Task: estimate the DD-PBE0 on r2SCAN geometries result for an interstitial Rh in fluorinated silica glass (SiOF) containing 7% F (q = +1, EF = Eg/2 above the VBM, average of the lowest-energy sites of all cells) (remark: not checked against measurements; the glass is a bond-switching model).
Answer: solution energy (against a free Rh atom) -2.01 eV

Task: estimate the RPBE result for a N3≡Si• dangling bond near the Si3N4/Al0.25Ga0.75N polar-face interfaces (1.0 Å into the amorphous Si3N4 from interface 2, the N face, (000-1), of Al0.25Ga0.75N against Si3N4, total charge 0, reaction: Si• + HF → Si-F + H) (remark: one path at one site in one model; the released atom ends up bonded, not free; a doubtful saddle; no saddle lies above both ends; not checked against measurements).
Answer: energy of the transition state relative to the neutral dangling bond alone and HF in the gas 0.03 eV

Q: What does r2SCAN+rVV10 give for a proton bound to O at the 180° domain wall on (100) in polar orthorhombic (Pca21) ZrO2 (with the tetragonal pattern kept and the polar layers in register, charge +1, defect at (0.25, 0.75, 0.25) of the non-polar parent's cell, 3-fold O site, one defect per 51 Å² of wall, wall moving with oxygen staying in its cation tetrahedron) (remark: not checked against measurements; the fixed cell favours places midway through a step; depends on the cell's width; a lower path may be missing; uncorrected for its images' field, which can attract the wall)?
A: The barrier for the wall to step through the defect (easier direction) is 0.576 eV, the barrier for the wall to step through the defect (harder direction) is 0.663 eV, the highest overall climb for the wall to pass the defect (easier direction) is 0.734 eV and the highest overall climb for the wall to pass the defect (harder direction) is 0.740 eV.

Q: What does harmonic transition-state theory on r2SCAN+rVV10//rev-vdW-DF2 give for the reaction Cu(acac)2* → Cu(CH3C(O)CHC(CH2)O)(acac)* + H* on Al-terminated θ-CuAl2(001) precovered with 2.7 C2H5 per nm² (1.83 nm² cell, acac: acetylacetonate) (remark: the same calculation in rev-vdW-DF2 missed its lab check on clean surfaces' barriers; the surface itself rearranges; a bond is so stretched that an adsorbate may be little more than its pieces; it may split as it lands; may be too fast, as any rise to the separated fragments isn't counted)?
A: The log10 of the forward rate constant in s⁻¹ (200 °C) is 5.2, the log10 of the forward rate constant in s⁻¹ (300 °C) is 6.5 and the log10 of the forward rate constant in s⁻¹ (400 °C) is 7.5.

Task: estimate the harmonic transition-state theory on optB88-vdW//rev-vdW-DF2 result for the reaction TaCp(CO)2* → TaCp(CO)* + CO* on Al-terminated Al3Ta(110) (remark: the same calculation in rev-vdW-DF2 missed its lab check on barriers).
Answer: log10 of the forward rate constant in s⁻¹ (200 °C) 6.7, log10 of the forward rate constant in s⁻¹ (300 °C) 7.8, log10 of the forward rate constant in s⁻¹ (400 °C) 8.5 and log10 of the backward rate constant in s⁻¹ (300 °C, per site at unit coverages) 9.3

Q: What does PBEsol on r2SCAN geometries give for an interstitial Sb impurity in hydrogenated silicon nitride dielectric (amorphous SiN:H, [H] = 20 at.%) (q = +3, EF = Eg/2 above the VBM, average of the lowest-energy sites of all cells) (remark: not checked against measurements; the glass is a bond-switching model; the guest binds to a flaw of the glass in some cells)?
A: The solution energy (against bulk Sb) is 5.07 eV and the solution energy (against a free Sb atom) is 1.97 eV.

Task: estimate the LAK on r2SCAN geometries result for a Ga atom (bonded to 4 O at 1.83 to 1.85 Å) in amorphous phase of InGaZnO4 (270 K/ps quench) (defect-free quenched configuration #1) (remark: such values missed their lab check; a learned potential made the glass).
Answer: quadrupole coupling C_Q of ⁷¹Ga -15.1 MHz

Task: estimate the HSE06 result for a near-interfacial dangling bond on a C atom that replaces a top-layer Si and bonds to three other C atoms in SiO2-covered polar-face 4H-SiC (model 4) (0.9 Å into the 4H-SiC from interface 1, the Si face, (0001), of 4H-SiC against SiO2, total charge 0, reaction: C• + HCl → C-Cl + H) (remark: one path at one site in one model; not checked against measurements).
Answer: energy of the initial state relative to the neutral dangling bond alone and HCl in the gas 1.05 eV, energy of the transition state relative to the neutral dangling bond alone and HCl in the gas 2.47 eV, energy of the final state relative to the neutral dangling bond alone and HCl in the gas 2.22 eV and reaction energy from separated reactants to separated products 2.15 eV

Q: What does RPBE-D3//r2SCAN+rVV10 give for Zr(NEtMe)4 adsorbed on a free monolayer of WSe2 (coverage 0.66 per nm², intact) (remark: not checked against measurements)?
A: The adsorption energy (negative if bound) is -1.06 eV.

Task: estimate the r2SCAN + spin-orbit coupling + Boltzmann transport with a constant relaxation time result for PtZrSi (Pnma, orthorhombic) (at the r2SCAN equilibrium geometry, lattice constants ordered b < a < c) (remark: the same calculation in r2SCAN missed its lab check on Hall coefficients for a constant mean free path; its Fermi surface is small, so slight doping could change this greatly; the mean Hall coefficient's sign depends on the scattering that is assumed).
Answer: ordinary weak-field Hall coefficient at 295 K (negative if electron-like) (field along a) -195 ×10⁻¹⁰ m³/C, ordinary weak-field Hall coefficient at 295 K (negative if electron-like) (field along b) 48.9 ×10⁻¹⁰ m³/C, ordinary weak-field Hall coefficient at 295 K (negative if electron-like) (field along c) 46.4 ×10⁻¹⁰ m³/C and ordinary weak-field Hall coefficient at 295 K (negative if electron-like) (averaged over directions) -33.2 ×10⁻¹⁰ m³/C

Q: What does HSE06 give for N on O's site next to a vacancy of O in monoclinic HfO2 (P21/c) (charge 0, spin 1/2, on the O site with 4 Hf at a mean 2.20 Å and the O site with 3 Hf at a mean 2.08 Å, about C1 symmetry, nucleus: Hf with 6 O at 2.03 to 2.23 Å, with the most spin) (remark: hardly checked against measurements for such a metal; the orbital term is left out, and may be large; the isotropic part lacks core polarization)?
A: The principal ¹⁷⁷Hf hyperfine value (smallest in size) is 161 MHz, the principal ¹⁷⁷Hf hyperfine value (middle in size) is 166 MHz and the principal ¹⁷⁷Hf hyperfine value (largest in size) is 204 MHz.

Task: estimate the GGA-PBEsol result for a pair made of Ni-site Mn and a Ni monovacancy in orthorhombic nickel monosilicide (Pnma, orthorhombic) (at the global minimum of its migration energy profile) (remark: not checked against measurements).
Answer: local moment on the solute 0.8 μB and change in the total moment from the defect 0.8 μB

Task: estimate the ωB97M-V/SMD//B3LYP-D4 result for the aqueous cleavage of the Si-O bond of Si(OH)-O at a corner of the prism Si6O9, on the edge between its two triangles, whose other corners bear H (a cluster model of SiO2) by water (helped by H3PO4) (3 further explicit waters, etchant at 1 mol/L, associative path) (remark: this method missed its lab check).
Answer: Gibbs energy of the reactant complex relative to the separated reactants (25 °C) 19.9 kJ/mol, Gibbs energy of the first transition state relative to the separated reactants (Si-O forms, 25 °C) 58.6 kJ/mol, Gibbs energy of the first intermediate relative to the separated reactants (adduct, 25 °C) 47.1 kJ/mol, Gibbs energy of the second transition state relative to the separated reactants (2 H transfers, 25 °C) 74.4 kJ/mol, Gibbs energy of the second intermediate relative to the separated reactants (adduct, 25 °C) 74.0 kJ/mol and Gibbs energy of the third transition state relative to the separated reactants (Si-O breaks and 3 H transfers, 25 °C) 102.6 kJ/mol

Q: What does harmonic transition-state theory on rev-vdW-DF2 give for the reaction Ru(acac)3* + O* → Ru(acac)2* + CH3C(O)2CHC(CH3)O* on Ru(10-11) (acac: acetylacetonate) (remark: this method missed its lab check on barriers; close to its periodic image, so may depend on the cell's size; the barrier may be far too high, as the path may not begin at the reactant's lowest pose; only an estimate, as no saddle converged)?
A: The log10 of the forward rate constant in s⁻¹ (200 °C, per site at unit coverages) is -12.2, the log10 of the forward rate constant in s⁻¹ (300 °C, per site at unit coverages) is -7.5, the log10 of the forward rate constant in s⁻¹ (400 °C, per site at unit coverages) is -4.2 and the log10 of the backward rate constant in s⁻¹ (300 °C, per site at unit coverages) is -5.2.

Task: estimate the optB88-vdW//rev-vdW-DF2 result for the reaction Si2H6* → 2 SiH3* on Si-terminated tetragonal MoSi2(112) precovered with 16.9 Si per nm² (1.24 nm² cell) (remark: not checked against measurements; the surface itself rearranges; the layer rearranges into a lower form than its reference; the layer has a lower arrangement that the search missed).
Answer: reaction energy (each species adsorbed separately) -1.44 eV

Q: What does r2SCAN+rVV10 give for wurtzite Al0.67Sc0.33N with Ga on 8.33% of the cation sites ((0001) film at 0% biaxial strain, one quasi-random Al28Sc16Ga4N48 cell, uniform polarization reversal through the layered hexagonal structure)?
A: The volume per cation site (at the transition state) is 20.89 Å³, the c/a ratio (at the transition state) is 1.385 and the calculated band gap (at the transition state) is 1.87 eV.